{"formula": "InMgY2N", "sg": "P4/mmm, No. 123", "xc": "DFT-r2SCAN", "spectral reflectance R(λ) at 450 nm [%]": 45, "spectral reflectance R(λ) at 550 nm [%]": 43, "spectral reflectance R(λ) at 633 nm [%]": 42, "spectral reflectance R(λ) at 650 nm [%]": 42}
{"formula": "Al4Nb2Sc", "sg": "I4/mmm, No. 139", "xc": "DFT-r2SCAN", "spectral reflectance R(λ) at 450 nm [%]": 52, "spectral reflectance R(λ) at 550 nm [%]": 50, "spectral reflectance R(λ) at 633 nm [%]": 49, "spectral reflectance R(λ) at 650 nm [%]": 49}
{"formula": "Cu5SrAs3", "sg": "Cmcm, No. 63", "xc": "DFT-r2SCAN", "spectral reflectance R(λ) at 450 nm [%]": 43, "spectral reflectance R(λ) at 550 nm [%]": 38, "spectral reflectance R(λ) at 633 nm [%]": 34, "spectral reflectance R(λ) at 650 nm [%]": 34}
{"formula": "CoFe3", "sg": "Cmcm, No. 63", "xc": "DFT-r2SCAN", "spectral reflectance R(λ) at 450 nm [%]": 52, "spectral reflectance R(λ) at 550 nm [%]": 54, "spectral reflectance R(λ) at 633 nm [%]": 55, "spectral reflectance R(λ) at 650 nm [%]": 55}
{"formula": "GaAuLa6", "sg": "I4/mmm, No. 139", "xc": "DFT-r2SCAN", "spectral reflectance R(λ) at 450 nm [%]": 68, "spectral reflectance R(λ) at 550 nm [%]": 71, "spectral reflectance R(λ) at 633 nm [%]": 70, "spectral reflectance R(λ) at 650 nm [%]": 70}
{"formula": "Y6Te5Se", "sg": "C2/m, No. 12", "xc": "r²SCAN+rVV10", "spectral reflectance R(λ) at 450 nm [%]": 15, "spectral reflectance R(λ) at 550 nm [%]": 29, "spectral reflectance R(λ) at 633 nm [%]": 46, "spectral reflectance R(λ) at 650 nm [%]": 49}
{"formula": "InPtRh2", "sg": "I4/mmm, No. 139", "xc": "DFT-r2SCAN", "spectral reflectance R(λ) at 450 nm [%]": 60, "spectral reflectance R(λ) at 550 nm [%]": 65, "spectral reflectance R(λ) at 633 nm [%]": 66, "spectral reflectance R(λ) at 650 nm [%]": 65}
{"formula": "Ga6Au3Sr2", "sg": "P-62m, No. 189", "xc": "DFT-r2SCAN", "spectral reflectance R(λ) at 450 nm [%]": 54, "spectral reflectance R(λ) at 550 nm [%]": 57, "spectral reflectance R(λ) at 633 nm [%]": 64, "spectral reflectance R(λ) at 650 nm [%]": 64}
{"formula": "Hf2Sb", "sg": "I4/mmm, No. 139", "xc": "DFT-r2SCAN", "spectral reflectance R(λ) at 450 nm [%]": 55, "spectral reflectance R(λ) at 550 nm [%]": 52, "spectral reflectance R(λ) at 633 nm [%]": 49, "spectral reflectance R(λ) at 650 nm [%]": 49}
{"formula": "AlZr3Hf3Sb2", "sg": "P-62m, No. 189", "xc": "DFT-r2SCAN", "spectral reflectance R(λ) at 450 nm [%]": 42, "spectral reflectance R(λ) at 550 nm [%]": 55, "spectral reflectance R(λ) at 633 nm [%]": 57, "spectral reflectance R(λ) at 650 nm [%]": 58}
{"formula": "Mg4Ca5", "sg": "C2/m, No. 12", "xc": "DFT-r2SCAN", "spectral reflectance R(λ) at 450 nm [%]": 64, "spectral reflectance R(λ) at 550 nm [%]": 70, "spectral reflectance R(λ) at 633 nm [%]": 73, "spectral reflectance R(λ) at 650 nm [%]": 74}
{"formula": "Sc3AsTe3", "sg": "P63/m, No. 176", "xc": "r²SCAN+rVV10", "spectral reflectance R(λ) at 450 nm [%]": 37, "spectral reflectance R(λ) at 550 nm [%]": 38, "spectral reflectance R(λ) at 633 nm [%]": 35, "spectral reflectance R(λ) at 650 nm [%]": 35}
{"formula": "RuLa3Ca2", "sg": "Immm, No. 71", "xc": "DFT-r2SCAN", "spectral reflectance R(λ) at 450 nm [%]": 46, "spectral reflectance R(λ) at 550 nm [%]": 53, "spectral reflectance R(λ) at 633 nm [%]": 59, "spectral reflectance R(λ) at 650 nm [%]": 59}
{"formula": "AlGaNi", "sg": "Pnma, No. 62", "xc": "DFT-r2SCAN", "spectral reflectance R(λ) at 450 nm [%]": 41, "spectral reflectance R(λ) at 550 nm [%]": 47, "spectral reflectance R(λ) at 633 nm [%]": 53, "spectral reflectance R(λ) at 650 nm [%]": 56}
{"formula": "SnAuPd6", "sg": "C2/m, No. 12", "xc": "DFT-r2SCAN", "spectral reflectance R(λ) at 450 nm [%]": 56, "spectral reflectance R(λ) at 550 nm [%]": 61, "spectral reflectance R(λ) at 633 nm [%]": 63, "spectral reflectance R(λ) at 650 nm [%]": 63}
{"formula": "Au11PtLa", "sg": "C2/m, No. 12", "xc": "DFT-r2SCAN", "spectral reflectance R(λ) at 450 nm [%]": 52, "spectral reflectance R(λ) at 550 nm [%]": 57, "spectral reflectance R(λ) at 633 nm [%]": 61, "spectral reflectance R(λ) at 650 nm [%]": 62}